## Mg<sub>4</sub>IrCu<sub>2</sub>(0001) (space group #166), 7.0 Å slab
TASK results
work function Φ: 2.9 eV

## BaY2Ag3 (space group P4/mmm), (110) surface, 7.9 Å film
DFT (PBEsol) results
DOS within ~0.2 eV of E<sub>F</sub>: 1.051 states/eV per atom

## YFe<sub>4</sub>As<sub>2</sub>(1 0 0) (space group #136), 7.1 Å slab
DFT (PBEsol) results
calculated electronic band gap: 0.0 eV

## MoCo<sub>6</sub>Al (space group #187)
HSE06 hybrid DFT results
DOS within ~0.4 eV of E<sub>F</sub>: 0.345 states/eV per atom
spin polarization P close to the Fermi level: 15.95 %
maximum local spin moment: 1.747 μB

## MnRhCoZn (space group F-43m)
r2SCAN meta-GGA results
remark: doubtful
shear modulus (VRH average): 67.13 GPa
E<sub>VRH</sub>: 172.6 GPa
elastic modulus C<sub>11</sub>: 179.6 GPa
elastic modulus C<sub>12</sub>: 111.3 GPa
elastic modulus C<sub>44</sub>: 105.3 GPa
ν<sub>H</sub>: 0.285

## GaSnTe (space group R-3m), sheet, 1 layer
DFT-LDA results
DOS within ~0.2 eV of E<sub>F</sub>: 0.132 states/eV per atom

## PdIn<sub>6</sub> (space group #123), neutral antisite indium on the palladium sublattice (In<sub>Pd</sub>), 28-atom supercell
r2SCAN meta-GGA results
DOS within ~0.4 eV of E<sub>F</sub>: 0.430 states/eV per atom

## CaAl<sub>2</sub>SiO<sub>6</sub> (space group #9), germanium substitutional on aluminum (Ge<sub>Al</sub>) (4-fold site), 1/8 substitution
r2SCAN+D3(BJ) results
remark: doubtful: it includes the strain energy of another functional's geometry
substitution energy: 5.7 eV